HSE gives an Al interstitial defect (Al_i) in MgO (charge +1) a distance from Al to O (the 3 nearest O) of 1.79 Å, a stretching force constant between Al and O (the 3 nearest O) of 13.0 eV/Å², a distance from Al to Mg (the nearest Mg) of 2.21 Å and a stretching force constant between Al and Mg (the nearest Mg) of 16.1 eV/Å².